First-principles data

[revPBE] Ba3SrSc2Nb2O12 (P4mm) (remark: doubtful: it includes the strain energy of another functional's geometry): energy of mixing from Ba2ScNbO6 and Sr2ScNbO6 in the P4/mmm structure = 1.011 meV/atom